Simulation summary

crystal  space group  case  method  remark  result
adsorbed HCl on Al-terminated Al3Ta(110)  -  -  rev-vdW-DF2  this method missed its lab check on binding energies  ΔG_ads (harmonic approximation, 200 °C, 10 Pa) 0.67 eV; ΔG_ads (harmonic approximation, 300 °C, 10 Pa) 0.86 eV; ΔG_ads (harmonic approximation, 400 °C, 10 Pa) 1.04 eV
elementary step SiI3* + * → SiI2* + I* on tetragonal MoSi2(112) with Si termination  -  -  r2SCAN+rVV10//rev-vdW-DF2  not checked against measurements; a pose with a barely broken bond is lower  reaction energy with each species adsorbed separately -0.51 eV
monoclinic HfO2  P21/c  F on O's site next to interstitial F, charge -1, spin 1/2, on the O site with 3 Hf at a mean 2.08 Å, about C1 symmetry, nucleus: Hf with 7 O at 2.07 to 2.30 Å, 3.27 Å from the atom with the most spin  r2SCAN on HSE06 geometries  -  local spin population from Voronoi analysis 0.173 electrons
a-Si3N4 with 4.3 NH2/nm² and 4.3 NH/nm²  -  reaction N-H* + Hf(NO3)4 → N-Hf(NO3)3* + HNO3, in-plane cell area 1.16 nm²  ωB97M-V//r2SCAN+rVV10  r2SCAN+rVV10 missed its lab check on barriers; crowded by its periodic images; its edge-sharing tetrahedra may be unusually reactive; one patch of a glass that a learned potential made; the slab has a lower form  transition-state energy relative to the adsorbed state 1.18 eV; transition-state level, with the zero of energy at the separated reactants -0.79 eV
bare Mo(110) surface  -  reaction HfCp(OMe)3 → Hf(C5H5)(OMe)2* + OMe* (HfCp(OMe)3 = (cyclopentadienyl)trimethoxohafnium), in-plane cell area 1.12 nm²  optB88-vdW//r2SCAN+rVV10  r2SCAN+rVV10 missed its lab check on barriers  transition-state energy relative to the adsorbed state 0.55 eV; transition-state level, with the zero of energy at the separated reactants -2.45 eV
gaseous InH3(NH3)  -  name: amminetrihydridoindium  ωB97M-V//ωB97X-D3(BJ)  -  H 1s contribution to the orbital from which the electron is removed in vertical ionisation 67 %; In 5p contribution to the orbital from which the electron is removed in vertical ionisation 28 %; root-mean-square (RMS) radius of the orbital from which the electron is removed in vertical ionization 1.8 angstrom
orthorhombic TiSi2 (titanium disilicide)  Fddd  migration of the oxygen interstitial, axes a, b, c in order of increasing length, parallel to [100], the fastest direction, H2O/H2 atmosphere with 1 bar of each gas, hypothetical dilute solution without compound formation  RPBE + harmonic transition-state theory on rescaled r2SCAN geometries and vibrations  not checked against measurements; reaching this path from the most stable site may cost more  log10 permeability in atoms/(m·s) at 100 °C -8.2; log10 permeability in atoms/(m·s) at 400 °C 4.6; log10 permeability in atoms/(m·s) at 800 °C 10.6
gas-phase dissociative ionization e⁻ + Fe(CO)4(CNMe) → Fe(CO)4⁺ + CNMe + 2 e⁻  -  CNMe: methyl isocyanide  r2SCAN-D4//ωB97X-D3(BJ)  the double hybrid and the other functionals disagree; a ground state's spin is unsure  thermochemical reaction threshold ΔE(0 K) 9.81 eV